DFT results

r2SCAN meta-GGA predicts that Al₂Ca₃F₂O₁₃Si₃Ti (P1̄) has a calculated Kane energy of the transition across the least direct gap of 0.11 eV.
r²SCAN+rVV10 predicts that Cd₃Cs₄Te₇ (Cm) has a calculated Kane energy of the transition across the least direct gap of 0.35 eV.
r²SCAN+rVV10 gives ordered Ga₀.₅Al₀.₅Sb (I4̄2d) a calculated Kane energy of the transition across the least direct gap of 8.68 eV.
r2SCAN meta-GGA gives ordered BeGe₀.₅Si₀.₅N₂ (I4̄) a calculated Kane energy of the transition across the least direct gap of 0.12 eV.
r²SCAN+rVV10 gives AlGaTe₅ (I4̄) a calculated Kane energy of the transition across the least direct gap of 1.25 eV.
r2SCAN meta-GGA predicts that AgCaCdO₃ (P1̄) has a calculated Kane energy of the transition across the least direct gap of 1.01 eV.
r2SCAN meta-GGA gives CaGa2Te2S2 (R-3m) a calculated Kane energy of the transition across the least direct gap of 6.54 eV.
r2SCAN meta-GGA predicts that As₃B₃Li₂₄O₃₂P₈ (P321) has a calculated Kane energy of the transition across the least direct gap of 3.17 eV.
r²SCAN+rVV10 predicts that Al5Nb3O12 (P63/mmc) has a calculated Kane energy of the transition across the least direct gap of 2.68 eV.
r2SCAN meta-GGA predicts that MgNb₂O₄ (Pnnm) (gap: G0W0, wavelength: 1550, thickness: 500) has a calculated Kane energy of the transition across the least direct gap of 0.00 eV.
r²SCAN+rVV10 predicts that InO₂Tl (R3̄m) has a calculated Kane energy of the transition across the least direct gap of 3.94 eV.
r2SCAN meta-GGA predicts that ordered BaHf₀.₂₅Ti₀.₇₅O₃ (I4mm) has a calculated Kane energy of the transition across the least direct gap of 0.00 eV.
r2SCAN meta-GGA predicts that Li₅Nb₅O₁₈W (P1) (gap: HSE06, wavelength: 546, thickness: 500) has a calculated Kane energy of the transition across the least direct gap of 0.14 eV.
r2SCAN meta-GGA gives AsNaO₇P₂ (P1) (gap: HSE06, wavelength: 589, thickness: 500) a calculated Kane energy of the transition across the least direct gap of 1.51 eV.
r2SCAN meta-GGA gives As₁₀O₁₂S₁₂ (R3̄m) (gap: HSE06, wavelength: 589, thickness: 500) a calculated Kane energy of the transition across the least direct gap of 0.01 eV.
r2SCAN meta-GGA gives As₈Cs₈NaYZr₃ (P222) a calculated Kane energy of the transition across the least direct gap of 0.05 eV.